First-principles data

compound; case; method; remark; result
aqueous cleavage of the Si-H bond of Si(SiH3)(PH2)(OH)-H (a cluster model of silicon with phosphorus) by OH⁻; 3 further explicit waters, etchant at 1 mol/L, associative path; ωB97M-V/C-PCM//B3LYP-D4; this method missed its lab check; "ΔG‡(25 °C, largest rise from reactants or any earlier minimum) 51.7 kJ/mol; base-10 logarithm of the per-bond Eyring rate in s⁻¹ at 25 °C and an etchant concentration of 1 mol L⁻¹ 3.7"
Cu_i in amorphous MgSiO3; charge +1, Fermi level at mid-gap, mean over cells' lowest sites; r2SCAN+rVV10 on r2SCAN geometries; "not checked against measurements; a learned potential made the glass; the glass settled further in some cells"; "heat of solution relative to bulk Cu 0.72 eV; dissolution energy with respect to a free Cu atom -3.42 eV"